Q: What does DD-r2SCAN give for Ge_Si–V_C in 4H-CSi (hexagonal Si site plus cubic (k) C site, M(q = -1) = 1 μ_B, M(q = -2) = 0 μ_B) (remark: such values missed their lab check)?
A: The FWHM at 0 K of the luminescence from hole capture by a centre of charge -2 is 0.35 eV.